Simulation summary

| crystal | symmetry | case | method | remark | surface energy per unit area [J m-2] |
|---|---|---|---|---|---|
| Mg2AgInSe4 (magnesium silver indium selenide) | Cm | (010) surface, thickness t = 4.3 Å | HSE | - | 0.31 |
| V5Sb4 | I4/m | (110) surface, 20.7 Å film | r²SCAN | - | 0.56 |
| Fe3Pt | I4/mmm | (100) surface, 9.1 Å film | r²SCAN | - | 2.30 |
| SrCuPtGe2 (strontium copper platinum germanide) | I-4m2 | (100) surface, thickness t = 8.6 Å | HSE | doubtful: it includes the strain energy of another functional's geometry | 0.90 |
| CaRu2Ga3 intermetallic | Cmcm | (110) surface, thickness t = 18.1 Å | HSE | doubtful: it includes the strain energy of another functional's geometry | 1.44 |
| Ga3Al2P4Sb | R3m | (11-20) surface, 5.9 Å film | MACE-MPA-0 (machine-learned potential) | - | 0.64 |
| Mg4ZnSe5 | R3m | (11-20) surface, 8.3 Å film | SCAN | doubtful: it includes the strain energy of another functional's geometry | 0.51 |
| Mo2RuCu intermetallic | P4mm | (110) surface, thickness t = 9.0 Å | r²SCAN | - | 2.13 |